Computed values

According to r²SCAN, Sr2Cu2S3 (C2/m) has a bulk modulus of 40 GPa.
According to r²SCAN, Pb2(CO3)F2 (Pbcn) has a bulk modulus of 56 GPa.
According to r2SCAN+U, AlW2MoO8 (P2/c) has a bulk modulus of 217 GPa.
At the r2SCAN+rVV10 level, tetragonal AgTlI₂ (I4/mcm, #140) shows a bulk modulus of 25 GPa.
At the r²SCAN level, orthorhombic Zr₃Mg₂Sc₃ (Immm, #71) shows a bulk modulus of 63 GPa.
According to r²SCAN, monoclinic Cr₂FeSe₄ (C2/m, #12) has a bulk modulus of 65 GPa.
According to r²SCAN, cubic Al₁₂PtLa₄ (Im3̄m, #229) has a bulk modulus of 79 GPa.
At the r²SCAN level, Ba2Ir2Al3 (C2/m) shows a bulk modulus of 74 GPa.
At the r²SCAN level, hexagonal Fe₃Ta₄ (P6/mmm, #191) shows a bulk modulus of 199 GPa.
At the r²SCAN level, Nb2Ru3In (P4/mmm) shows a bulk modulus of 215 GPa.
At the r2SCAN+U+rVV10 level, triclinic NaCo₂(SO₃)₂(OH)·H₂O (P1̄, #2) shows a bulk modulus of 52 GPa.
According to r²SCAN, orthorhombic Ga₂NiLa (Cmmm, #65) has a bulk modulus of 91 GPa.